Crystal & Symmetry & Method & Density [g/cm³] & Mean distance to the nearest neighbour [Å] & Lattice constant a [Å] & Lattice constant c [Å] & Mean distance from the Ti site to its 6 nearest neighbours [Å] \\
\hline
trigonal TiTaN2 & No. 164 & DFT (PBEsol) & 10.50 & 2.161 & 2.906 & 5.550 & 2.145 \\